Computed values

Task: estimate the GGA-PBEsol result for a neutral Sc vacancy defect (v_{Sc}) (site 3 of 3) in GaInSc₃N₅ [Cm] (30-site supercell) (remark: doubtful: the moment doesn't fit the electron count, so bands are partly filled on this k-mesh).
Answer: M_tot per cell 1.195 μ_B and largest atomic spin magnetic moment 0.128 μ_B

Q: What does DFT-LDA give for N substituting for O (next to 2 Hf and 1 Ti) in Hf2ZrTiO8 [P-4m2] (1 in 16)?
A: The M_tot per cell is 1 μ_B and the largest atomic spin magnetic moment is 0.471 μ_B.

Q: What does GGA-PBE give for N incorporated on the O sublattice (N_{O}) (site 4 of 8) in ordered Mg₀.₂₅Zn₀.₇₅O [Pm] (6.25% N substitution) (remark: doubtful)?
A: The M_tot per cell is 0.377 μ_B and the largest atomic spin magnetic moment is 0.134 μ_B.

Q: What does GGA-PBEsol give for P substituting for O (2-fold site) in Al2O3 [Pnnm] (8.33% P)?
A: The M_tot per cell is 1 μ_B and the largest atomic spin magnetic moment is 0.856 μ_B.

Q: What does r²SCAN give for Ta incorporated on the Mo sublattice (Ta_{Mo}) in double perovskite MoZnSr₂O₆ [I4/m] (on 1 of 4 sublattice sites) (remark: doubtful)?
A: The M_tot per cell is 1 μ_B.

Q: What does vdW-DF-cx give for S incorporated on the Cl sublattice (S_{Cl}) in vacancy-ordered double perovskite cesium hexachlorohafnate (on 1 of 24 sublattice sites)?
A: The M_tot per cell is 1 μ_B and the largest atomic spin magnetic moment is 0.823 μ_B.

Task: estimate the GGA-PBE result for Si incorporated on the P sublattice (Si_{P}) (next to 1 Al and 3 Ga) in Al₂GaP₃ [P3m1] (8.33% Si substitution) (remark: doubtful: the moment doesn't fit the electron count, so bands are partly filled on this k-mesh).
Answer: M_tot per cell 0.554 μ_B and largest atomic spin magnetic moment 0.080 μ_B

Q: What does HSE give for Pb incorporated on the In sublattice (Pb_{In}) in ordered In₀.₅Ga₀.₅Se [P6̄m2] (on 1 of 8 sublattice sites) (remark: doubtful)?
A: The M_tot per cell is 0.498 μ_B and the largest atomic spin magnetic moment is 0.097 μ_B.